Computed values

| compound | symmetry | case | method | remark | result |
|---|---|---|---|---|---|
| amorphous indium gallium zinc oxide with an atomic ratio of In:Ga:Zn = 1:3:2 | - | O atom (bonded to 1 In, 1 Ga and 1 Zn; 2.74 Å from the defect) (the lower in shift of 2 such) at an O vacancy (charge +2; the missing O was bonded to 2 Ga and 1 Zn; nearest metals Ga at 2.0 Å, Zn at 2.2 Å, Ga at 2.2 Å, Ga at 2.9 Å and Ga at 2.9 Å) | r²SCAN | not checked against measurements; a learned potential made the glass; without the cell's charged background, about 0.2 eV higher per unit of positive charge; with the core hole its sign may differ | O 1s binding energy shift in the initial-state approximation, relative to the O mean in the pristine film -0.06 eV; defect-induced initial-state shift in the O 1s binding energy of the same atom 0.40 eV |
| TaN | P-62m | He migration by the interstitial mechanism, at the highest saddle for diffusion along [001], He next to 3 Ta and 3 N | r²SCAN | - | energy ħω of the lower of the two He modes transverse to the diffusion path (frozen lattice) 105 meV; ħω of He (stiffer of two modes perpendicular to the path, fixed host) 145 meV |
| elementary step CHC(O)CHC(CH)O* + O* → CHC(O)CC(CH)O* + OH* on Ir(100) | - | - | harmonic transition-state theory on r²SCAN+rVV10//rev-vdW-DF2 | the same calculation in rev-vdW-DF2 missed its lab check on barriers | log10 of the site-normalized forward rate constant in s⁻¹ at unit coverages, 200 °C -3.2; log10 of the site-normalized forward rate constant in s⁻¹ at unit coverages, 300 °C -0.3; log10 of the site-normalized forward rate constant in s⁻¹ at unit coverages, 400 °C 1.7; log10 of the reverse rate coefficient in s⁻¹ per surface site at 300 °C, for unit coverages of the reacting species -4.9 |
| β-Si₃N₄ | - | complex formed by O in an interstitial position and Hf incorporated on the Si sublattice, lowest-energy structure taken separately for each charge | r²SCAN | not checked against measurements | charge-state -2 relaxation volume, Fermi level pinned to the valence band edge 15.0 Å³; relaxation volume for q = -2, E_F at the CBM 10.4 Å³; sensitivity of the defect formation energy to biaxial tensile strain in the (001) plane, charge state -2, electron chemical potential at the VBM -352 meV/%; minimum ∂E_form/∂ε over orientations, uniaxial tension along [100] with lateral relaxation, charge state -2, Fermi level at E_v -223 meV/%; strain coefficient of the formation energy (tension positive) for uniaxial loading along [100] with free lateral relaxation, most positive over orientations, charge -2, Fermi level at E_V 8 meV/% |
| Mo(110), with half a layer of O in threefold hollows (2×1) | - | C atom (bonded to O and Ru, and to 3 Mo of the surface; one of 2 alike) of intact adsorbed tricarbonyl(1,3-cyclohexadiene)ruthenium, coverage 0.89 per nm² | PBEsol ΔSCF on r²SCAN+rVV10 geometries | not checked against measurements; a bond of the surface opens | core-level C 1s binding-energy shift (relative to C bonded to O and Ru in gaseous Ru(chd)(CO)3, after adding the adsorbate-free surface's work function) -2.94 eV |
| the reaction CH3CH2CH3* → CH3CH2CH2* + H* on Al-terminated Ni2Al3(10-11) | - | - | r²SCAN+rVV10//rev-vdW-DF2 | the same calculation in rev-vdW-DF2 missed its lab check | activation energy (E_a) relative to the adsorbed reactant state 1.15 eV; transition-state energy relative to the gas-phase reactant 0.85 eV |
| MoSi2 | - | step along [1-10] on the (110) surface, C11b structure, unreconstructed, one layer high, from the vicinal (3 3 -2) surface with terraces 11.7 Å wide, second lowest-energy edge termination in PBEsol at midway chemical potentials, whose least coordinated atom is Si with 5 neighbours, stoichiometric | RPBE on rescaled PBEsol geometries | the same calculation in r2SCAN+rVV10 missed its lab check | E_step per period along the step 552 meV; step energy per unit length 120.9 meV/Å |
| Rh(C2H4)2Cp adsorbed on Rh(211) precovered with 7.9 NH per nm² | - | 1.78 nm² cell | RPBE//rev-vdW-DF2 | the same calculation in rev-vdW-DF2 missed its lab check on clean surfaces; it binds differently on the clean surface | ΔE_ads relative to the clean surface (positive = weaker adsorption) 0.57 eV |
| bilayer of a-Al₂O₃ on top of a-SiO₂ | - | O atom (bonded to 1 Si at 1.69 Å and 2 Al at 1.87 to 1.88 Å; 2.8 Å from the defect's centre; 0.1 Å into the amorphous SiO2 from the interface) at an O vacancy with added 2 H (charge +2; 1.8 Å into the amorphous Al2O3 from the interface) in a stack | HSE | one small model of the interface; includes a wider rearrangement of the stack | q_O (IAO, ground state) -0.88 e |
| reaction Ni(dmap)2* → Ni(CH3N(CH3)CH2C(CH3)O)(dmap)* + H* on Al/Ni-terminated NiAl(110) precovered with 21.9 Ni per nm² | - | 1.64 nm² cell, dmap: 1-dimethylamino-2-propoxide | rev-vdW-DF2 | this method missed its lab check on clean surfaces' barriers | activation energy (E_a) relative to the adsorbed reactant state 0.82 eV; transition-state energy relative to the gas-phase reactant -1.96 eV |
| hexagonal BN | - | complex formed by a vacant B site and Be incorporated on the B sublattice, at the measured lattice, charge -1, spin 1/2, about C1 symmetry, nucleus: N with 3 B at 1.43 to 1.44 Å, 2.39 Å from the atom with the most spin | DD-PBE0 on HSE06 geometries | - | a_iso(¹⁴N) 12.5 MHz; ¹⁴N anisotropic hyperfine constant b (A∥ = a + 2b) 2.53 MHz; C_Q(¹⁴N) -0.28 MHz; net unpaired spin inside the atomic Voronoi polyhedron 0.039 electrons |
| hydroxylated anatase TiO₂(001) at a terminal OH coverage of 4.7 nm⁻² | - | intact adsorbed O3, adsorbed at an areal density of 0.78/nm² | r²SCAN on r²SCAN+rVV10 geometries | the real surface's full reconstruction is left out | vacuum level (VL) shift due to the adsorbate, referenced to the adsorbate-free surface -0.21 eV |